Calculated properties

Calculations on CH3CHCH2(ads) → CH2CHCH2(ads) + H(ads) on Al-terminated Ni2Al3(10-11) with optB88-vdW//rev-vdW-DF2 (remark: the same calculation in rev-vdW-DF2 missed its lab check) yield a forward activation barrier from the adsorbed reactant of 1.02 eV and a transition-state energy relative to the gas-phase reactant of -0.61 eV.
Calculations on the reaction Rh(EtCp)(chd)* → Rh(EtCp)* + chd* on Rh(211) (chd: 1,3-cyclohexadiene) with RPBE//rev-vdW-DF2 (remark: an adsorbate's ring lies on the surface, and has nearly left its metal; DFT didn't follow the whole path) yield a forward activation barrier from the adsorbed reactant of 0.04 eV.
With RPBE//rev-vdW-DF2, we obtain for the reaction H2O* → OH* + H* on Mo(110) precovered with 2.3 (EtCp) per nm² (1.75 nm² cell) (remark: the reactant is unbound in this method, so this means little) a forward activation barrier from the adsorbed reactant of 0.35 eV.
With rev-vdW-DF2, we obtain for the reaction H2* → 2 H* on Si-terminated PtSi(011) (axes b < a < c) precovered with 6.3 Cl per nm² (1.58 nm² of surface per periodic cell) (remark: this method missed its lab check on clean surfaces' barriers; the surface itself rearranges) a forward activation barrier from the adsorbed reactant of 0.62 eV, a reverse barrier referenced to the products adsorbed separately of 0.65 eV, a transition-state energy relative to the gas-phase reactant of 0.57 eV and a transition-state destabilisation relative to the clean surface, both energies referenced to the gas (positive = less stable) of 0.20 eV.
Calculations on the reaction Ni(dmap)2* → Ni(dmap)* + dmap* on Ni/Si-terminated NiSi(111) precovered with 2.6 N(CH3)2 per nm² (1.54 nm² cell, dmap: 1-dimethylamino-2-propoxide) with rev-vdW-DF2 (remark: this method missed its lab check on clean surfaces' barriers; the layer rearranges into a higher form than its reference, and a lower one may exist) yield a forward activation barrier from the adsorbed reactant of 0.20 eV.
Calculations on the reaction CuCl* → Cu* + Cl* on Al-terminated θ-CuAl2(001) precovered with 5.5 Cu per nm² (1.46 nm² of surface per periodic cell) with rev-vdW-DF2 (remark: this method missed its lab check on clean surfaces' barriers; an adsorbed state may be short-lived; the layer has a lower arrangement that the search missed; the surface itself rearranges; the layer rearranges into a lower form than its reference; a lower path, on which other bonds change too, may exist) yield a forward activation barrier from the adsorbed reactant of 0.24 eV.
With rev-vdW-DF2, we obtain for the dissociation of adsorbed CH3CH2I into adsorbed CH3CHI and H on C2H5-precovered Ru(0001) (4.9 C2H5 per nm²) (1.02 nm² of surface per periodic cell) (remark: this method missed its lab check on clean surfaces' barriers; the layer has a lower arrangement that the search missed; the barrier may be too high, as the path starts above the reactants' lowest state; the layer rearranges into a higher form than its reference, and a lower one may exist; the search may have missed a lower arrangement of the layer; a reactant or product has no intact minimum) a forward activation barrier from the adsorbed reactant of 1.46 eV and a transition-state energy relative to the gas-phase reactant of 0.62 eV.
Calculations on the reaction SiCl4* → SiCl3* + Cl* on Si-terminated TaSi2(10-12) precovered with 6.5 Br per nm² (1.53 nm² cell) with RPBE//rev-vdW-DF2 (remark: the barrier may be too high, as the path starts above the reactants' lowest state; the layer rearranges into a higher form than its reference, and a lower one may exist; DFT didn't follow the whole path; the reactant is unbound in this method, so this means little) yield a forward activation barrier from the adsorbed reactant of 3.38 eV.
Calculations on the reaction Ir(Me-amd)(CO)2* → Ir(Me-amd)(CO)* + CO* on Ir(111) precovered with 11.2 Al per nm² (1.61 nm² cell, Me-amd: N,N'-dimethylacetamidinate) with r2SCAN+rVV10//rev-vdW-DF2 (remark: the same calculation in rev-vdW-DF2 missed its lab check on clean surfaces' barriers; the surface itself rearranges; an adsorbed state may be short-lived; the barrier may be far too high, as the path may not begin at the reactant's lowest pose; the search may have missed a lower arrangement of the layer) yield a forward activation barrier from the adsorbed reactant of 1.90 eV.
With r2SCAN+rVV10//rev-vdW-DF2, we obtain for the reaction AlCpCl2* → AlCpCl* + Cl* on Al/Ru-terminated RuAl(110) (remark: the same calculation in rev-vdW-DF2 missed its lab check; an adsorbate's ring lies on the surface, and has nearly left its metal; the slab's lower magnetic state isn't used; the top lies below the separated reactants or products) a forward activation barrier from the adsorbed reactant of 0.34 eV.
With r2SCAN+rVV10//rev-vdW-DF2, we obtain for the reaction cyclo[C(C)CHCHCHCH]* → CHCHC(C)CHCH* on Si-terminated HfSi(210) (axes b < c < a) (remark: the same calculation in rev-vdW-DF2 missed its lab check) a forward activation barrier from the adsorbed reactant of 1.39 eV.
Calculations on the reaction TiCp2* → Ti(Cp)* + (Cp)* on Si-terminated C49-TiSi2(021) (axes a < c < b) with RPBE//rev-vdW-DF2 (remark: the surface itself rearranges) yield a forward activation barrier from the adsorbed reactant of 0.58 eV.